Task: estimate the PBEsol result for CuGdScO4 (Cmcm, #63).
Answer: magnetic moment per atom 1.00 μB per atom